Computed values

When an O atom (bonded to 1 Ga and 3 Zn; 3.98 Å from the defect) at interstitial H (charge -1; as a hydroxyl; nearest metals Ga at 2.4 Å, Ga at 2.5 Å, Zn at 2.5 Å, Ga at 2.7 Å and Ga at 2.9 Å) in amorphous Ga-Zn mixed oxide with a molar Ga-to-Zn ratio of 1:1 is calculated with HSE06 on r2SCAN geometries (remark: such values missed their lab check; a learned potential made the glass; metals trap two of the electrons, and in HSE06 such forms are almost never as stable as charge +1; includes a lasting rearrangement of the glass), the ¹⁷O quadrupole coupling constant (C_Q) is 2.24 MHz.

When an In atom (bonded to 6 O; 3.92 Å from the defect) at an O vacancy (charge 0; the missing O was bonded to 2 In, 1 Ga and 1 Zn; nearest metals Zn at 1.4 Å, In at 2.3 Å, In at 2.4 Å, Ga at 2.4 Å and Zn at 3.5 Å) in amorphous In-Ga-Zn oxide (In:Ga:Zn = 2:1:1) is calculated with HSE06 on r2SCAN geometries (remark: such values missed their lab check, which had only other elements; a learned potential made the glass; it may ionize in a larger cell), the ¹¹⁵In quadrupolar coupling constant C_Q is 363 MHz.

We ran r2SCAN+rVV10 on wurtzite AlN with In on 4.17% of the cation sites and La on 4.17% of the cation sites (stress-free, one quasi-random Al44In2La2N48 cell, single domain) (remark: not checked against measurements) and found that its 33 component of the piezoelectric stress tensor e is 1.47 C/m2, its 31 component of the piezoelectric stress tensor e is -0.58 C/m2, its 15 component of the piezoelectric stress tensor e is -0.41 C/m2 and its e$_{31}$,f is -1.03 C/m2.

We ran r2SCAN ΔSCF on r2SCAN+rVV10 geometries on an O atom (in a molecule with no bond to the surface; bonded to H and C; donating an H bond to O) of intact adsorbed CF3COOH on CH$_{3}$-terminated amorphous SiO$_{2}$ (4.1 Si-CH$_{3}$ nm⁻²) (0.69 nm⁻² coverage) (remark: not checked against measurements; one small patch, and a learned potential made the glass) and found that its ΔBE(O 1s) vs. O bonded to H and C in CF$_{3}$COOH(g) is -2.12 eV, its initial-state part of the O 1s shift (relative to O bonded to H and C in gaseous CF3COOH) is -0.92 eV and its final-state (screening) part of the O 1s shift (relative to O bonded to H and C in gaseous CF3COOH) is -1.20 eV.